At the DFT (r2SCAN) level, an Al–H defect pair (Al_Si–H_i) in diamond cubic Si (charge state 0) (remark: such values missed their lab check; one k-point can split like atoms by about 0.3 eV; the frozen core may make Si's shifts 10 to 20% too large) shows an initial-state Si 2p core-level binding-energy shift relative to the perfect crystal, averaged over 2 atoms 4.1 Å from the defect center of 0.06 eV, an initial-state Si 2p BE shift vs. pristine bulk (one atom, 4.2 Å from defect center) of -0.08 eV, an initial-state Si 2p core-level binding-energy shift relative to the perfect crystal, averaged over 2 atoms 4.3 Å from the defect center of -0.03 eV, an initial-state Si 2p BE shift vs. pristine bulk (one atom, 4.5 Å from defect center) of 0.06 eV and an initial-state Si 2p BE shift vs. pristine bulk (one atom, 5.6 Å from defect center) of 0.11 eV.